Crystal  Symmetry  Method  Calculated bandgap [eV]
orthorhombic BiLiSe₂  Fdd2  HSE06  0.91
tetragonal I₂Na₄O  I4/mmm  HSE06  3.74
triclinic As₅K₂S₉Tl  P1  an optimally tuned hybrid with spin-orbit coupling  2.91
tetragonal LiRbS₂Zn  I4̄m2  DD-r2SCANH with spin-orbit coupling  4.67